Simulation summary

amorphous Sb35Ge7Se58
functional: r2SCAN+rVV10
remark: a learned potential made the glass
average Born dynamical charge of germanium: 2.45 e
average Born dynamical charge of antimony: 2.79 e
average Born dynamical charge of selenium: -1.98 e

amorphous HfO2–Y2O3 (94.7 mol% HfO2, 5.3 mol% Y2O3)
functional: r2SCAN+rVV10
remark: a learned potential made the glass
average Born dynamical charge of hafnium: 5.03 e
average Born dynamical charge of oxygen: -2.52 e
average Born dynamical charge of yttrium: 3.99 e

amorphous SiO2–La2O3–MgO–K2O (74.4 mol% SiO2, 12.8 mol% La2O3, 9.3 mol% MgO, 3.5 mol% K2O)
functional: r2SCAN+rVV10
remark: a learned potential made the glass
average Born dynamical charge of potassium: 1.22 e
average Born dynamical charge of lanthanum: 3.87 e
average Born dynamical charge of magnesium: 2.03 e
average Born dynamical charge of oxygen: -1.83 e
average Born dynamical charge of silicon: 3.22 e

amorphous Si77B23 oxynitride with 23% N
functional: r2SCAN+rVV10
remark: a learned potential made the glass
average Born dynamical charge of boron: 2.14 e
average Born dynamical charge of nitrogen: -1.96 e
average Born dynamical charge of oxygen: -1.68 e
average Born dynamical charge of silicon: 3.20 e

amorphous Bi2O3–HfO2–Ta2O5 (46.8 mol% Bi2O3, 38.7 mol% HfO2, 14.5 mol% Ta2O5)
functional: r2SCAN+rVV10
remark: a learned potential made the glass
average Born dynamical charge of bismuth: 4.16 e
average Born dynamical charge of hafnium: 5.07 e
average Born dynamical charge of oxygen: -2.61 e
average Born dynamical charge of tantalum: 6.00 e

amorphous As20Sb22Se26S32 (at.%)
functional: r2SCAN+rVV10
remark: a learned potential made the glass
average Born dynamical charge of arsenic: 1.74 e
average Born dynamical charge of sulfur: -1.89 e
average Born dynamical charge of antimony: 3.11 e
average Born dynamical charge of selenium: -1.66 e

amorphous Si52Al48 oxynitride with 16% N
functional: r2SCAN+rVV10
remark: a learned potential made the glass
average Born dynamical charge of aluminum: 2.77 e
average Born dynamical charge of nitrogen: -2.06 e
average Born dynamical charge of oxygen: -1.78 e
average Born dynamical charge of silicon: 3.18 e

amorphous Ta58Pb31Al11 oxide
functional: r2SCAN+rVV10
remark: a learned potential made the glass
average Born dynamical charge of aluminum: 3.14 e
average Born dynamical charge of oxygen: -2.43 e
average Born dynamical charge of lead: 3.18 e
average Born dynamical charge of tantalum: 5.72 e

amorphous Si0.61Y0.39O1.31N0.33
functional: r2SCAN+rVV10
remark: a learned potential made the glass
average Born dynamical charge of nitrogen: -2.31 e
average Born dynamical charge of oxygen: -1.99 e
average Born dynamical charge of silicon: 3.19 e
average Born dynamical charge of yttrium: 3.66 e

amorphous Al0.7Si0.3O0.97N0.46
functional: r2SCAN+rVV10
remark: a learned potential made the glass
average Born dynamical charge of aluminum: 2.77 e
average Born dynamical charge of nitrogen: -2.23 e
average Born dynamical charge of oxygen: -1.94 e
average Born dynamical charge of silicon: 3.16 e

amorphous SiO2–P2O5–Al2O3 (75.8 mol% SiO2, 15.5 mol% P2O5, 8.7 mol% Al2O3)
functional: r2SCAN+rVV10
remark: a learned potential made the glass; the cells have voids
average Born dynamical charge of aluminum: 2.72 e
average Born dynamical charge of oxygen: -1.56 e
average Born dynamical charge of phosphorus: 3.45 e
average Born dynamical charge of silicon: 3.24 e

amorphous Ti39Y35Zr26 oxide
functional: r2SCAN+rVV10
remark: a learned potential made the glass
average Born dynamical charge of oxygen: -2.52 e
average Born dynamical charge of titanium: 4.75 e
average Born dynamical charge of yttrium: 3.99 e
average Born dynamical charge of zirconium: 5.21 e

amorphous Si66La34 oxynitride with 26% N
functional: r2SCAN+rVV10
remark: a learned potential made the glass
average Born dynamical charge of lanthanum: 4.01 e
average Born dynamical charge of nitrogen: -2.38 e
average Born dynamical charge of oxygen: -2.05 e
average Born dynamical charge of silicon: 3.18 e

amorphous Al2O3–TiO2–TeO2 (56.2 mol% Al2O3, 23.4 mol% TiO2, 20.3 mol% TeO2)
functional: r2SCAN+rVV10
remark: a learned potential made the glass
average Born dynamical charge of aluminum: 2.94 e
average Born dynamical charge of oxygen: -2.00 e
average Born dynamical charge of tellurium: 4.11 e
average Born dynamical charge of titanium: 4.21 e

amorphous ZnO–In2O3–WO3 (55.9 mol% ZnO, 24.2 mol% In2O3, 19.9 mol% WO3)
functional: r2SCAN+rVV10
remark: a learned potential made the glass
average Born dynamical charge of indium: 3.33 e
average Born dynamical charge of oxygen: -2.09 e
average Born dynamical charge of tungsten: 5.50 e
average Born dynamical charge of zinc: 2.22 e

amorphous SiO2–La2O3 (86.4 mol% SiO2, 13.6 mol% La2O3)
functional: r2SCAN+rVV10
remark: a learned potential made the glass
average Born dynamical charge of lanthanum: 3.86 e
average Born dynamical charge of oxygen: -1.81 e
average Born dynamical charge of silicon: 3.26 e